the reaction H2* → 2 H* on Al/Co-terminated CoAl(110) precovered with 14.3 Al per nm², 0.91 nm² cell / optB88-vdW//rev-vdW-DF2 (remark: the same calculation in rev-vdW-DF2 missed its lab check on clean surfaces' barriers; the clean surface's value is doubtful; it binds differently on the clean surface) / TS energy shift, covered minus clean surface, gas-referenced: 0.61 eV
niobium disilicide (P6_222, No. 180), V_Nb–P complex, P adjacent to 4 Nb and 9 Si, with off-site displacement of host Si / r2SCAN (remark: not checked against measurements) / interstitial P–vacancy binding energy without zero-point correction (positive = attractive): 2.30 eV / binding energy E_b between the vacancy and the P interstitial (zero-point vibrations included, positive if binding is favourable): 2.32 eV
amorphous GaZnO_x (Ga/Zn = 2/1), O atom (bonded to 2 Ga and 1 Zn; 2.38 Å from the defect) at interstitial H (charge -1; as a hydroxyl; nearest metals Ga at 2.4 Å, Ga at 2.6 Å, Ga at 2.8 Å, Ga at 2.9 Å and Ga at 3.1 Å) / LAK on r²SCAN geometries (remark: such values missed their lab check; a learned potential made the glass; metals trap two of the electrons) / ¹⁷O quadrupole coupling constant (C_Q): 4.56 MHz
hydroxylated monoclinic ZrO2(001), with 7.5 bridging OH per nm², band of the O-H stretch of hydrogen-bonded OH bonded to two Zr (3 modes per cell) at the reacting site before the step O-H* + SiMe3(NMe2) → O-SiMe3* + HNMe2, 1.1 nm² cell / r²SCAN+rVV10 (remark: not checked against measurements) / IR intensity per cell from the dynamic dipole normal to the surface: 14 km/mol
hexagonal La2O3, clean (0001) surface, ordered monolayer of the alcohol C4H10O (R-OH → RO* + H*, R = butyl, H* on a surface anion), 2.99 molecules/nm², 2 per cell / optB88-vdW on rev-vdW-DF2 geometries (remark: this kind of calculation missed its lab check; such changes were mostly too negative; includes a rearrangement of the surface) / vacuum level shift ΔE_vac on coating, excluding band bending: -1.08 eV
reaction Al(N(CH3)2)I2* → AlI2* + N(CH3)2* on Al/Cu-terminated η2-CuAl(001) (axes b < c < a) / optB88-vdW//rev-vdW-DF2 (remark: this method puts whole depositions too far uphill) / reaction energy at infinite separation of the adsorbed species: 0.47 eV
CH2OH on Ru(10-15) with 1.2 chd nm⁻² preadsorbed, 1.69 nm² cell, chd: 1,3-cyclohexadiene / optB88-vdW//rev-vdW-DF2 (remark: the same calculation in rev-vdW-DF2 missed its lab check on clean surfaces; the clean surface's cell may differ in width) / change in adsorption energy relative to the clean surface (positive = weaker binding): 0.30 eV
diamond-structure Ge (Fd-3m) in which Be replaces 1.56% of the atoms (N_Be = 6.8×10²⁰ cm⁻³), neutral dopants on a regular lattice, r2SCAN cell of the dopant-free crystal, SOC off, L valley used for the CBM / r2SCAN (remark: the same calculation in HSE06 missed its lab check) / Moss–Burstein shift from rigid-band doping of the pure host to the same hole concentration: 0.923 eV / conductivity effective mass of the undoped host with the same number of holes in the rigid-band model: 0.316 m_e / unscreened plasma energy of the undoped host in the rigid-band approximation at the same hole concentration: 2.44 eV
Si–Si bond cleavage by aqueous F⁻ at the (100)-like SiF2-Si edge site of the H-terminated Si10 cage cluster, associative pathway, 3 additional explicit waters, etchant concentration 1 mol/L / ωB97M-V/SMD//B3LYP-D4 (remark: this method missed its lab check) / log k_2 (Eyring, per bond, k_2 in M⁻¹ s⁻¹, 25 °C, infinite dilution): 7.3
clean Ta(110), ordered monolayer of the alkyne C12H5F17 (R-C≡CH → RCC* + ½ H2, R = 1H,1H,2H,2H-perfluorodecyl) / rev-vdW-DF2 (remark: not checked against measurements; a small difference, which magnifies errors) / ΔE_rxn per additional molecule for a coverage change from 2.61 to 3.26 nm⁻² (exothermic if negative): -4.9 eV / ΔE_rxn per additional molecule for a coverage change from 3.26 to 3.72 nm⁻² (exothermic if negative): -4.1 eV
β-Si3N4(0001) with 6.0 NH2/nm² and 6.0 NH/nm², band of the Si-N stretch of NH2 bonded to Hf and Si (the lower in wavenumber of 2 such; 2 modes per cell) at the reacting site before the step N-HfCl2(NH2)* + NH3 → N-HfCl(NH2)2* + HCl (earlier: HfCl4 binds at N-H and loses Cl as HCl, then NH3 replaces the grafted group's Cl with NH2, releasing HCl), A_cell = 1.5 nm² / PBEsol (remark: not checked against measurements; less sure, as it couples to atoms that were held; rough, from few k-points) / IR intensity per cell summed over both in-plane directions: 270 km/mol
carbon (Fd-3m, No. 227), (111) cleavage through a layer of interstitial Li, Li areal density 4.56 nm⁻², i.e. 1 per 4 in-plane primitive cells, uncharged cell, interlayer spacing 1.54 Å at the cut / HSE06 on r²SCAN geometries (remark: not checked against measurements; may depend on the slab's thickness; less certain, as the guest may lift the face's reconstruction) / E_seg per Li atom (bulk → relaxed cleavage surface, negative values weaken cohesion): -8.47 eV / relative shift of the relaxed separation work from the pure-crystal value: -75.3 % / energy per unit cross-sectional area to cleave into two relaxed surfaces: 2.03 J m-2